Compound & Space group & Case & Functional & ²⁷Al nuclear quadrupole coupling constant (NQCC) [MHz] & Spin density integrated over the atom's Voronoi cell [electrons] \\
\hline
wurtzite AlN & P63mc & Ca on Al's site, charge 0, spin 1/2, about Cs symmetry, nucleus: Al with 4 N at 1.87 to 1.90 Å, 4.53 Å from the atom with the most spin, mean of 2 alike & DD-PBE0 on HSE06 geometries & -2.70 & 0.005 \\